With RPBE on rescaled r2SCAN geometries, we obtain for He trapped at a vacancy of W in WSi2 (I4/mmm) (remark: not checked against measurements) a log10 of the vacancies per host atom needed to trap half of the He (100 °C) of -57.7, a log10 of the vacancies per host atom needed to trap half of the He (400 °C) of -32.2 and a log10 of the vacancies per host atom needed to trap half of the He (800 °C) of -20.4.